## MnFeB$_{2}$ (Imm2, No. 44)
HISS results
remark: doubtful: a missing or small moment may come from starting with too little spin, or none
density of states within about 0.2 eV of the Fermi energy: 0.133 states/eV per atom

## MgRuO$_{4}$ (Pnc2, No. 30), -0.8% equibiaxial strain in (001)
r²SCAN results
first-shell Mg bond distance (max.): 2.084 Å
strain along the (001) plane normal: 1.795 %

## CaZrCo$_{2}$ (P4/mmm, No. 123)
HSE12 results
remark: doubtful
volume: 20.0 Å³ per atom

## Rb$_{4}$AuBr$_{3}$ (Cmmm, No. 65)
GAM results
ΔH$_{f}$: -1.43 eV atom⁻¹